DFT results

At the rev-vdW-DF2 level, a Ge dopant on a Sb site (GeSb) in ordered InSb0.25P0.75 (space group P-43m, No. 215) (1/4 substitution) (remark: doubtful) shows a substitution energy E_sub of 0.65 eV. According to PBEsol, ordered Sc0.75Al0.25N (space group P-43m, No. 215) has a crystallographic density D_x of 3.426 g/cc, an average nearest-neighbour interatomic distance of 1.996 Å, a lattice parameter along the a axis of 4.727 Å, a mean interatomic distance between aluminum and its 4 nearest neighbouring atoms of 1.943 Å and a mean interatomic distance between scandium and its 4 nearest neighbouring atoms of 2.084 Å. According to mBJ, a neutral B vacancy (VB) in LiBGeO4 (space group I-4, No. 82) (supercell of 35 atoms) has a total magnetic moment per cell of 3 μB and a largest local spin magnetic moment μ_spin of 0.664 μB. At the r2SCAN level, a (111)-oriented surface of fluorite-type Al2Cu (16.5 Å slab) shows an E_vac − E_F of 4.44 eV.